| Crystal | Symmetry | Case | Theory | Remark | Principal ⁶⁷Zn hyperfine value (smallest in size) [MHz] | Principal ⁶⁷Zn hyperfine value (middle in size) [MHz] | Principal ⁶⁷Zn hyperfine value (largest in size) [MHz] |
|---|---|---|---|---|---|---|---|
| wurtzite OZn | - | selenium substituting for oxygen, charge +1, spin 1/2, about C1 symmetry, nucleus: Zn with 3 O at 1.92 to 1.93 Å and 1 Se at 2.49 Å, 2.49 Å from the atom with the most spin | HSE | the isotropic part lacks core polarization | -25.7 | -47.3 | -48.8 |
| GaInO4Zn | P2/m | aluminum-vacancy pair (Al_Ga–V_Ga), Ga and Zn ordered in rows, charge -2, spin 1/2, about Cs symmetry, nucleus: Zn with 5 O at 1.99 to 2.08 Å, 2.08 Å from the atom with the most spin, mean of 2 alike | HSE | the isotropic part lacks core polarization | -9.19 | -9.26 | -10.6 |